Computed values

kesterite copper cadmium tin sulphide was studied in HSE06 hybrid DFT, where its theoretical lowest direct bandgap equals 1.05 eV and its theoretical band gap with SOC equals 1.04 eV. When Cu2CdSnS4 (stannite, I-42m) is measured, the band gap is 1.24 eV (300 K, direct, average or recommended value) and the band gap is 1.29 eV (direct).

CsLaCdTe3 in Cmcm was studied in HSE06 hybrid DFT, where its theoretical lowest direct bandgap equals 2.45 eV.

Ge2As2Te5 in P-3m1 was studied in HSE06 hybrid DFT, where its theoretical lowest direct bandgap equals 0.53 eV and its theoretical band gap with SOC equals 0.23 eV.

Within HSE06 hybrid DFT, Cs2SnP2 in Ibam is found to have a theoretical lowest direct bandgap of 2.38 eV, a theoretical band gap with SOC of 2.07 eV, a mass density of 3.93 g cm⁻³ and a signed distance to the hull of all other phases (positive above) of 1 meV/atom.